DFT results

Formula	Symmetry	Case	Theory	Mean nearest-neighbour distance [angstrom]	Extent of the slab's atomic coordinates along the surface normal [angstrom]	Minimum atomic pair distance r_min [angstrom]
NiAl3	R-3m	(11-20) surface, 8.6 Å film	GGA-PBE	2.492	7.146	2.326
(100) orthorhombic PtNiGe₂ surface	Pmn2₁, orthorhombic	film thickness 7.2 Å	GGA-PBEsol	2.383	5.625	2.305